We ran r2SCAN on an O atom (neighbours Ga at 1.86 Å (which has 4 O), Zn at 1.95 Å (3 O), Zn at 2.10 Å (4 O), Zn at 2.13 Å (4 O); 2.48 Å from the defect) at an O vacancy holding one H (charge +1; as H on metal; the missing O was bonded to 2 Ga and 1 Zn; nearest metals Zn at 1.9 Å, Ga at 2.0 Å, Ga at 2.5 Å, Ga at 3.1 Å and Ga at 3.2 Å) in a-GaZnO (Ga:Zn = 2:1) (remark: such values missed their lab check; a learned potential made the glass) and found that its electric quadrupole coupling constant C_Q of the O-17 nucleus is -2.97 MHz and its asymmetry parameter of the nuclear quadrupole interaction is 0.61. When an O atom (bonded to 2 In, 1 Ga and 1 Zn at 1.93 to 2.21 Å) in amorphous phase of In-Ga-Zn-O with 2:3:1 cation stoichiometry (pristine structure from quench run 5) is calculated with LAK on r2SCAN geometries (remark: such values missed their lab check; a learned potential made the glass), the electric quadrupole coupling constant C_Q of the O-17 nucleus is -2.04 MHz.